Calculated properties

At the SevenNet-0 (machine-learned potential) level, NiPd₃AgCuIn₂ (space group Pm) shows an enthalpy of mixing ΔH_mix from the Pm end members Ni₄AgCuIn₂ and Pd₄AgCuIn₂ of 14.47 meV atom⁻¹.